DFT results

GGA-PBE run on Tl6TeO6 (R-3) finished: hole mass (harmonic mean over directions) = 0.989 m_e
LDA run on Ti2CaSrO6 (Imm2) finished: formation energy = -3.6 eV per atom
LDA run on CoMnSe (F-43m), with the lattice vectors of MnCoTe (remark: without LO-TO splitting) finished: highest zone-center phonon frequency = 191 cm⁻¹
HSE06@PBE run on sinoite (disilicon dinitride oxide), ε_[001] = +1%, uniaxial finished: theoretical band gap = 6.4 eV
PBE+D3(BJ) run on Zn2AgMg (Fm-3m), external pressure of 4 GPa finished: volume = 15 Å³ per atom
PBE+D3(BJ) run on Pt2SnS6 (P-31m), biaxially strained by +1% in the (0001) plane finished: volume = 20 Å³ per atom
PBE0@PBE run on SnSi2O6 (C222), external pressure of 7.5 GPa finished: theoretical smallest direct gap = 5.873 eV
PBE+D3(BJ) run on monoclinic lithium metaborate finished: hole mass (harmonic mean over directions) = 2.177 m_e